Simulation summary

r2SCAN+rVV10 predicts that the reaction B-N + HCl → B-Cl + H-N of one molecule with one B-N bond in sp²-bonded amorphous phase of BN (at one 1.44 Å bond picked as typical, with the attacked B bonded to 3 N, and the leaving N to 3 B at angles of 110° and 119° to the bond, in the product) (remark: the glass is a bond-switching model) has a Bader charge of the attacked B of 2.16 e, a Bader charge of the leaving N of -1.92 e, a Bader charge of the molecule's Cl of -0.73 e and a Bader charge of the transferred H of 0.42 e.